C6H4S4 (space group P-1), at 2 GPa
functional: rVV10
lowest optical phonon at the zone centre (negative if imaginary): 34.00 cm⁻¹

ZrNbN (space group P4/nmm, tetragonal)
functional: GGA-PBEsol
lowest optical phonon at the zone centre (negative if imaginary): 133.5 cm⁻¹

HgSbP (space group R3m, rhombohedral)
functional: GGA-PBEsol
lowest optical phonon at the zone centre (negative if imaginary): 34.87 cm⁻¹

SrPtGa2Si (space group I4mm, tetragonal)
functional: PET-MAD-S 1.6 (machine-learned potential)
lowest optical phonon at the zone centre (negative if imaginary): 103.9 cm⁻¹

MgSc2Rh (space group P4/mmm, tetragonal)
functional: PET-OMat-S (machine-learned potential)
lowest optical phonon at the zone centre (negative if imaginary): 119.5 cm⁻¹

In7N2PAs4 (space group Imm2, orthorhombic)
functional: PET-OMAD-S+D3(BJ) (machine-learned potential)
lowest optical phonon at the zone centre (negative if imaginary): 31.26 cm⁻¹

Nb2VMo (space group P4/mmm)
functional: r²SCAN
lowest optical phonon at the zone centre (negative if imaginary): 112.2 cm⁻¹

Ru3AlCo3 (space group R3m)
functional: PET-OMat-S (machine-learned potential)
remark: not the ground state
lowest optical phonon at the zone centre (negative if imaginary): 59.85 cm⁻¹

TiNb5Ge3 (space group R3)
functional: PET-OMat-S (machine-learned potential)
lowest optical phonon at the zone centre (negative if imaginary): 108.4 cm⁻¹

B2PAs (space group P3m1), +2.4% biaxial strain in the (0001) plane
functional: GGA-PBEsol
lowest optical phonon at the zone centre (negative if imaginary): 167.6 cm⁻¹
mean electronic relative permittivity: 9.565
long-wavelength refractive index (mean over directions): 3.093

Zr2MnIr2NiAl2 (space group Fmm2, orthorhombic)
functional: MACE-MPA-0 (machine-learned potential)
lowest optical phonon at the zone centre (negative if imaginary): 44.43 cm⁻¹

NiRhTe (space group F-43m)
functional: GGA-PBEsol
lowest optical phonon at the zone centre (negative if imaginary): 150.6 cm⁻¹

K2S3 (space group Cmc21, orthorhombic), +2.4% strain along the [100] axis, no transverse cell relaxation
functional: GGA-PBEsol
lowest optical phonon at the zone centre (negative if imaginary): 61.04 cm⁻¹
mean electronic relative permittivity: 4.246
long-wavelength refractive index (mean over directions): 2.061

Ta5WMn4 (space group P4/mmm, tetragonal)
functional: HSE06
lowest optical phonon at the zone centre (negative if imaginary): 57.51 cm⁻¹

IrNiZn6 (space group Pmm2, orthorhombic)
functional: GGA-PBEsol
lowest optical phonon at the zone centre (negative if imaginary): 78.61 cm⁻¹

C3H5AuClN (space group P21/m), at 0.5 GPa
functional: r²SCAN+D3(BJ)
lowest optical phonon at the zone centre (negative if imaginary): 32.86 cm⁻¹

Li6AsSb (space group P-6m2, hexagonal)
functional: r²SCAN
lowest optical phonon at the zone centre (negative if imaginary): 70.08 cm⁻¹

HgMgS2 (space group R3m)
functional: AM05
lowest optical phonon at the zone centre (negative if imaginary): 49.03 cm⁻¹

Cu3Pt9Al4 (space group Amm2, orthorhombic)
functional: SevenNet-l3i5 (machine-learned potential)
lowest optical phonon at the zone centre (negative if imaginary): 46.99 cm⁻¹

Sc2InSbO6 (space group R3, rhombohedral)
functional: GGA-PBEsol
lowest optical phonon at the zone centre (negative if imaginary): 115.8 cm⁻¹
mean electronic relative permittivity: 5.868
long-wavelength refractive index (mean over directions): 2.422
birefringence (extraordinary less ordinary index): -0.109

SrGeF6 (space group R-3m, rhombohedral)
functional: PET-MAD-S 1.6 (machine-learned potential)
lowest optical phonon at the zone centre (negative if imaginary): -63.24 cm⁻¹

Zn4SSe2Te (space group I-42m)
functional: PET-MAD-S 1.6 (machine-learned potential)
lowest optical phonon at the zone centre (negative if imaginary): 71.72 cm⁻¹

Cr4Zn2CN (space group P-3m1, trigonal)
functional: PET-OMat-S (machine-learned potential)
lowest optical phonon at the zone centre (negative if imaginary): 82.42 cm⁻¹

CaP2O4 (space group I4/mmm, tetragonal)
functional: GGA-PBEsol
lowest optical phonon at the zone centre (negative if imaginary): -494.1 cm⁻¹